Computed values

Within rev-vdW-DF2, CH3CHCHC* → CH2CHCHC* + H* on Rh(211) (remark: this method missed its lab check) is found to have an activation energy from the adsorbed reactant of 0.28 eV. Within r²SCAN+rVV10//rev-vdW-DF2, the elementary step SiCl2F* → SiCl2* + F* at the Ni/Si-terminated (111) surface of NiSi (remark: the same calculation in rev-vdW-DF2 missed its lab check) is found to have an activation energy from the adsorbed reactant of 0.66 eV.